Simulation summary

cubic OsSi2 (Fm-3m, cubic), on the lattice of FeSi2 by PBEsol+SOC → density of states N(E) averaged over approximately EF ± 0.2 eV 0.529 states/eV per atom
HgCN2 (R-3m), on the lattice of CdCN2 by DFT-PBEsol → calculated band gap 0.61 eV
half-Heusler HfRhAs (F-43m) by DFT-r2SCAN → hole effective mass mh* harmonically averaged over directions 0.249 m0
trigonal In4N2PSb (P3m1, trigonal), -3% biaxial strain in the (0001) plane by DFT-PBEsol (remark: doubtful) → strain energy Es 13.38 meV per atom
tetragonal LaRhNiP2 (I-4m2, tetragonal) by DFT-r2SCAN → enthalpy of formation -1.07 eV/atom
orthorhombic TaNb3Mo4 (Pmmm, orthorhombic), +0.8% uniaxial strain along [010] by DFT-HSE06 → lowest q = 0 optical phonon frequency ν_opt (minus sign if imaginary) 92.76 1/cm
tetragonal Ba2CrVSO5 (I4mm, tetragonal), on the lattice of Ba2CrNbSO5 by DFT-r2SCAN → lowest q = 0 optical phonon frequency ν_opt (minus sign if imaginary) -267.5 1/cm
wakefieldite (YVO4) by DD-r2SCANH → calculated band gap 5.34 eV; vs experiment: band gap 3.7 eV (host lattice of activated phosphor)
tetragonal Ca2LaNi (P4mm, tetragonal) by r2SCAN+rVV10 → V/N 30.5 Å³/atom
α-Sc by TPSS → density of states N(E) averaged over approximately EF ± 0.4 eV 1.706 states/eV per atom
BiGaSeTe2 (R-3m) by r2SCAN+rVV10 → lowest q = 0 optical phonon frequency ν_opt (minus sign if imaginary) -43.52 1/cm
L10 NbIr, +0.8% biaxial strain in the (110) plane by r2SCAN+SOC → density of states N(E) averaged over approximately EF ± 0.2 eV 0.805 states/eV per atom, ⟨vF⟩ 6.059 10⁵ m/s
orthorhombic B3As2Sb (Imm2, orthorhombic) by DFT (LDA) → V/N 14.9 Å³/atom
monoclinic BaBi2O4 (C2/m, monoclinic), at 6 GPa by HSE06+D3(BJ) (remark: without LO-TO splitting) → highest Γ-point phonon frequency 697 1/cm
LaPd2Ga (R-3m) by MACE-MPA-0 (machine-learned potential) → C44 21.81 GPa, Poisson's ratio νH in the Hill approximation 0.346, polycrystalline longitudinal elastic wave velocity vl 3.707 km/s, shear sound speed (polycrystalline) 1.798 km/s, ΘD (elastic) 217.1 K
orthorhombic Pb3GeS3Se (Pmmm, orthorhombic) by mBEEF (remark: doubtful) → hole effective mass mh* harmonically averaged over directions 0.124 m0
LaNbS4 (C2/c) by DFT-HSE06 → calculated min. direct gap 1.052 eV
rhombohedral Sb2S2Te (R-3m, rhombohedral) by rev-vdW-DF2 → V/N 26.9 Å³/atom
Fe3Al2Si (P-3m1) by DFT-PBEsol → C13 109.0 GPa, C33 422.0 GPa, C44 116.8 GPa, largest local magnetic moment (spin contribution) 0.365 μB, Poisson's ratio νH in the Hill approximation 0.249, polycrystalline longitudinal elastic wave velocity vl 7.858 km/s
trigonal Zr3TiBi2As2 (P3m1, trigonal) by r2SCAN-L → enthalpy of formation -0.80 eV/atom
BeSe (P-3m1) by DFT (LDA) → calculated min. direct gap 4.154 eV; vs experiment: BeSe (zincblende, F-43m): smallest direct gap 5.5 eV (direct gap at zone centre)
tetragonal Y3Hg2Ga (P4/mmm, tetragonal), on the lattice of Y3Au2Ga by r2SCAN+D3(BJ) → density of states N(E) averaged over approximately EF ± 0.2 eV 0.734 states/eV per atom
hexagonal Li5Pd (P-62m, hexagonal) by DFT-r2SCAN → lowest q = 0 optical phonon frequency ν_opt (minus sign if imaginary) 115.7 1/cm
tetragonal BaAlIn3 (I4mm, tetragonal), on the lattice of BaMgIn3 by DFT-HSE06 → calculated band gap 0.00 eV
tetragonal CsMg4As3 (P4/mmm, tetragonal) by MACE-MPA-0 (machine-learned potential) → enthalpy of formation -0.65 eV/atom
tetragonal MgVGe (P4/nmm, tetragonal) by vdW-DF3-opt1 → enthalpy of formation -0.29 eV/atom
cubic Co2ZnSn (Fm-3m, cubic), +1.6% biaxial strain in the (110) plane by DFT-HSE06 → density of states N(E) averaged over approximately EF ± 0.2 eV 0.486 states/eV per atom, spin polarisation near the Fermi level -66.83 %, largest local magnetic moment (spin contribution) 1.813 μB
monoclinic SiGeO4 (Cc, monoclinic), +1.6% biaxial strain in the (001) plane by DFT-r2SCAN (remark: doubtful: two programs disagree under PBEsol) → average nearest-neighbor distance 1.639 Å, longest Si–neighbour distance in the first coordination sphere 1.623 Å
tetragonal NbRuNiAl (I-4m2, tetragonal), at 6 GPa by DFT-r2SCAN → a 3.980 Å, unit cell dimension c 6.886 Å, volumetric mass density 8.516 g/cm3, average nearest-neighbor distance 2.631 Å, minimum distance from Ni to its nearest neighbors 2.631 Å, longest Ni–neighbour distance in the first coordination sphere 2.814 Å
cubic CsRbKIrBr6 (F-43m, cubic) by MS-PBEl → V/N 37.5 Å³/atom
Nb4TaMo (P-3m1) by DFT-r2SCAN → phonon-limited in-plane resistivity ρab at 300 K 20.72 μΩ-cm, c-axis resistivity due to electron-phonon scattering at 300 K 20.71 μΩ-cm, electron-phonon coupling constant λ 1.030, 300 K electron mean free path 3.240 nm
tetragonal CsCd4Bi3 (P4/mmm, tetragonal) by TASK → density of states N(E) averaged over approximately EF ± 0.2 eV 0.095 states/eV per atom